hafnon (hafnium(IV) silicate), pair made of a P dopant on a Si site and a F dopant on an O site / r2SCAN / metastable (+/2+) charge transition level above the VBM: 3.48 eV / metastable (0/+) charge transition level above the VBM: 2.51 eV / metastable (-/0) charge transition level above the VBM: 6.01 eV / metastable (2-/-) charge transition level above the VBM: 4.71 eV / metastable (3-/2-) charge transition level above the VBM: 5.93 eV / metastable (4-/3-) charge transition level above the VBM: 4.77 eV
monoclinic zirconium(IV) oxide, pair made of a Ta dopant on a Zr site and a N dopant on an O site / HSE06 / metastable (+/2+) charge transition level above the VBM: 1.68 eV / metastable (+/2+) charge transition level below the CBM: 3.52 eV / metastable (0/+) charge transition level above the VBM: 1.29 eV / metastable (0/+) charge transition level below the CBM: 3.92 eV